| Crystal | Space group | Case | Method | Remark | Result |
|---|---|---|---|---|---|
| ordered Al₀.₅In₀.₅GaNAs | Pmm2 | (2+2) SL | PBE | - | density of states within about 0.4 eV of the Fermi level 0.139 states/eV per atom |
| MoWO6 | Fm-3m | 1 + 1 superlattice | PBE | doubtful: the gap is so narrow that the bands may be inverted | mean electron effective mass 0.22 electron masses |
| ordered NiGe₀.₅Si₀.₅ | Pmc2₁ | - | PET-OMat-S (machine-learned potential) | - | shear modulus (Hill average) 55.97 GPa; Young's modulus (Hill average) 149.1 GPa; highest zone-centre vibration of the computed cell 362.5 cm⁻¹ |
| PbSiSn₂ | R3m | - | PBE+D3(BJ) | doubtful: it includes the strain energy of another functional's geometry | formation energy 0.24 eV per atom |